With r2SCAN+rVV10, we obtain for NaSn4S8 (F-43m) an E_form of -0.57 eV/atom.
Calculations on Ti3O3N2 (Cmcm) with hybrid DFT (HSE06) yield a BTE-calculated a-axis lattice thermal conductivity κ_L at T = 300 K at the HSE06 level of 10.92 W/(m·K), a b-axis lattice thermal conductivity at 300 K (HSE06, phonon BTE) of 8.93 W/(m·K), a phonon thermal conductivity along c at 300 K from Boltzmann transport calculations with the HSE06 hybrid functional of 11.08 W/(m·K), a phonon mean free path at which the normalized cumulative κ_L reaches 0.5 (BTE with HSE06, T = 300 K) of 59.6 nm, a directionally averaged lattice thermal conductivity κ_L of the isotopically pure crystal at 300 K from the HSE06 phonon BTE of 10.34 W/(m·K) and a τ_4ph⁻¹/τ_tot⁻¹ for heat-carrying phonons at T = 300 K (HSE06, Boltzmann equation) of 8.0 %.
With DFT (r2SCAN), we obtain for TlAlTe2 (I4/mcm) an optical dielectric constant of 9.74.
Calculations on monoclinic PaCl5 (130) (C2/c, #15) with r2SCAN+rVV10 yield an E_surf of 0.10 J m-2.